First-principles data

At the DFT-PBEsol level, tetragonal GeO$_4$Si [P-42$_1$m] (under biaxial strain of +2.4% in the (100) plane) shows a hole mass (harmonic mean over directions) of 1.391 m_e and a mean in-plane stress, positive in tension of 11.34 GPa.

According to DFT-PBE, Sr2HfTiO6 [P4/mmm] (at 15 GPa) (remark: doubtful) has a hole mass (harmonic mean over directions) of 1.234 m_e.